Computed values

- reaction acac* → CH3CCHC(CH3)O* + O* on Al/Cu-terminated η2-CuAl(001) (axes b < c < a), acac: acetylacetonate: rev-vdW-DF2 C-O distance in the transition state (breaking bond) 1.98 Å, magnitude of the transition state's imaginary frequency (rigid slab) 260 cm-1, net Bader charge on the adsorbate in the transition state -2.53 e, zero-point correction to the forward barrier -0.06 eV